compound	space group	theory	rigidity modulus [GPa]	elastic modulus (E) [GPa]	expt.
Pb1 Pt8	#166	r2SCAN meta-GGA	36	103	-
Zr2O3	P-4m2	DFT (PBEsol)	129	330	-
Tl2Ba3O6	I4/mmm	r2SCAN meta-GGA	28	75	-
Co7 Si4 Ti4	#215	r2SCAN meta-GGA	110	281	-
diamond cubic Si	Fd-3m	r2SCAN meta-GGA	69	166	shear modulus 65 GPa (single crystal, approximate), Young's modulus 179 GPa (diamond cubic, 298 K)
La1 O4 Si1 Te1 Y1	#57	r2SCAN meta-GGA	55	142	-
Ag1 Ba1 La1 Te3	#63	r2SCAN+rVV10	15	39	-
Si3 Ti2 Zr3	#193	r2SCAN meta-GGA	97	236	-
F12 Hg1 Na2 Sn2	#148	r2SCAN+rVV10	18	45	-
BaRuO4	I41/a	r2SCAN meta-GGA	21	56	-
CoRuAlSi	P21	r2SCAN meta-GGA	101	259	-
C11 K1 O8 Ta3 Ti13	#156	r2SCAN meta-GGA	47	120	-